Simulation summary

HISS predicts that a Co atom occupying a Zr lattice site (Co$_{\mathrm{Zr}}$) in baddeleyite (O$_{2}$Zr) (net spin 5 μB at charge 0 and 4 μB at charge -1) (remark: such values missed their lab check) has a lattice relaxation energy in charge state 0, starting from the relaxed structure of charge state -1 of 1.43 eV, a S (q = 0, from the q = -1 geometry) of 38, an effective phonon energy ħΩ in charge state 0, along the 0/-1 configuration coordinate of 33 meV, a lattice relaxation energy in charge state -1, starting from the relaxed structure of charge state 0 of 1.47 eV, a S (q = -1, from the q = 0 geometry) of 38 and an effective phonon energy ħΩ in charge state -1, along the 0/-1 configuration coordinate of 34 meV.

r2SCAN meta-GGA gives a perfect crystal of fcc Ir (pulled normal to (111) at 0 K with the lateral lattice held and no shear, in its smallest cell, which allows no slip, tension positive) a σ$_{n}$ at ε = 18% of 53.6 GPa, a σ$_{n}$ at ε = 18.75% of 53.5 GPa, a σ$_{n}$ at ε = 19.5% of 53.3 GPa, a σ$_{n}$ at ε = 21% of 52.6 GPa, a σ$_{n}$ at ε = 24% of 50.2 GPa and a σ$_{n}$ at ε = 27% of 47.1 GPa.

B2GP-PLYP-D3(BJ)//ωB97X-D3(BJ) predicts that dissociative electron ionisation of an isolated GaCl$_{2}$I molecule into GaClI⁺, atomic chlorine and 2 outgoing electrons (remark: not checked against measurements) has a thermodynamic threshold energy at 0 K of 11.68 eV.

RPBE-D3//r2SCAN+rVV10 predicts that SiH2(NEt2)2 adsorbed on dried amorphous SiO2, with strained, exposed Si and 1.4 free OH per nm² (coverage 0.69 per nm², intact) (remark: the same calculation in r2SCAN+rVV10 missed its lab check; one small patch, and a learned potential made the glass; the surface is metastable, as it has a lower form; at best metastable, as a reacted form is lower in r2SCAN+rVV10) has an energy of adsorption, negative when adsorption is favorable of -1.63 eV.

ωB97M-V//ωB97X-D3(BJ) gives gaseous MgI(NH2) (name: amidoiodomagnesium) a N 2p contribution to the hole orbital after ionisation without geometry relaxation of 96 % and an rms radius of the hole orbital for vertical ionization of 1.3 Å.

PBEsol on rescaled r2SCAN geometries (VASP) gives Sb_Ga at the ESF on the (111) plane in cubic AsGa in F$\bar{4}$3m (charge 0, relative to its site in the bulk) (remark: not checked against measurements) a site energy E$_{site}$ in cubic (ABC) stacking at a distance of 1.2 Å from the central plane of the fault in the anion-face direction of -0.165 eV, a relative energy of the site with local hexagonal stacking 2.0 Å from the fault midplane on the cation-face side of -0.089 eV and a relative energy of the site with local cubic stacking 5.3 Å from the fault midplane on the cation-face side of -0.170 eV.

transition-state theory on r2SCAN+rVV10 predicts that H2 adsorbed on β-Si3N4(0001) with 6.0 OH and 6.0 NH per nm², carrying the product of Mo(CO)6 → Mo(CO)5* + CO (1.50 nm² cell) (remark: not checked against measurements; the slab has a lower form) has a log10 of the rate coefficient for molecular desorption in s⁻¹ at 350 °C of 13.1 and a log10 of the rate coefficient for molecular desorption in s⁻¹ at 450 °C of 13.1.

transition-state theory on optB88-vdW//r2SCAN+rVV10 gives the reaction MoCl5 → MoCl4* + Cl* at a full inhibitor layer of 3-hexyne (bound by hexyne → C6H9* + ½ H2; 3.3 per nm²), less one molecule per cell, on clean (110) facet of Mo (1.54 nm² cell, gas at 10 Pa) (remark: not checked against measurements; an unconfirmed saddle; other bonds change too; with estimated vibrations) a log10(k$_{rev}$/s⁻¹) at 400 °C of 7.5.

ωB97M-V/SMD//B3LYP-D4 predicts that the second transition state in the aqueous cleavage of the Si-O bond of Si(OSiH3)2(NH2)-OSiH3 (a cluster model of silicon oxynitride) by F⁻ (3 further explicit waters, etchant at 1 mol/L, associative path; at this point: Si-O breaks) has a WBI(Si–O_leaving) of 0.14, a net atomic charge of the silicon centre from intrinsic atomic orbitals of 1.91 e and an IAO atomic charge on the departing O atom of -1.04 e.

r2SCAN+rVV10 gives MoOCl4 adsorbed on bare α-MoO3(010) (coverage 0.77 per nm², intact) a sum of the net atomic Bader charges over the adsorbate of 0.05 e and an adsorption-induced vacuum level shift of 0.26 eV.

ωB97M-V/SMD//B3LYP-D4 with no outer waters predicts that [Ge(C$_{2}$H$_{4}$NO$_{2}$)(OH)$_{3}$(H$_{2}$O)]⁰(aq) (distorted octahedral, singlet, ligand bound by 1 amine N and 1 carboxyl O; ligand, in any protonation state: glycinate) has a highest occupied orbital eigenvalue ε$_{H}$ of -10.419 eV, an E(LUMO) (may correspond to a diffuse state) of 0.590 eV, a continuum solvation energy of -177.2 kJ mol⁻¹ and a dipole moment μ of 12.46 D.

r2SCAN meta-GGA predicts that tetragonal MoSi$_{2}$ in I4/mmm (C11b structure, in shear on (001) along [100], other stresses relaxed) has a strain energy at 21% shear strain of 359.2 meV per atom, a strain energy at 23.2% shear strain of 425.9 meV per atom, a strain energy at 23.9% shear strain of 449.8 meV per atom, a strain energy at 24.5% shear strain of 468.2 meV per atom, a strain energy at 25.4% shear strain of 495.9 meV per atom and a strain energy at 26.2% shear strain of 522.0 meV per atom.